In the lab, bulk AgF (rocksalt, Fm-3m) shows a band gap of 2.8 eV (indirect). At the DFT (LDA) level, a (001)-oriented B1 AgF surface (d_slab = 7.3 Å) shows a calculated band gap of 0.0 eV. At the hybrid DFT (HSE06) level, a (110)-oriented NbGa surface in I41/amd (d_slab = 7.7 Å) shows a calculated band gap of 0.0 eV.